According to HISS, interstitial H near the interface of amorphous SiO2 on monolayer MoS2 (0.4 Å into the monolayer MoS2 from interface 2, bonded to 1 O at charge +1, bonded to 1 S at charge -1) (remark: one site in one model; its depth differs with its charge; the same calculation in HSE06 missed its lab check) has a (+1/0) charge transition level above the VBM of monolayer MoS₂ of 1.56 eV.

According to HSE06+D3(BJ), S on O's site near the interface of amorphous HfO2 on monolayer MoS2 (1.4 Å into the amorphous HfO2 from interface 2, at a site bonded to 4 Hf) (remark: one site in one model; a metastable level; includes a wider rearrangement of the stack; not converged with the cell's size; this method missed its lab check) has a (+2/+1) charge transition level above the VBM of monolayer MoS₂ of 2.07 eV, an ε(+2/+1) below the CBM of monolayer MoS₂ of 0.05 eV, a +2/+1 trap level above the valence band edge of amorphous HfO₂ of 2.97 eV and a depth of the (+2/+1) defect level below the conduction band edge of amorphous HfO₂ of 2.59 eV.